## SrCs2Si4 [P2_13]
r2SCAN meta-GGA results
cell volume per atom: 34.0 Å³/atom

## Li3Mn4CuP4 [Pccm]
r2SCAN meta-GGA results
shear modulus: 45 GPa
Young's modulus of elasticity: 108 GPa

## NiS2 [Pbca], no spin
r2SCAN+rVV10 results
volumetric mass density: 4.22 g/cm³
cohesive energy: 4.05 eV per atom
DOS at the Fermi level: 0.112 per eV per atom
experiment: NiS2 (vaesite, Pa-3): density 4.45 g/cm³ (calculated from X-ray cell)

## ZnBe2Te3 [C2]
r2SCAN+rVV10 results
theoretical minimum direct energy gap: 2.51 eV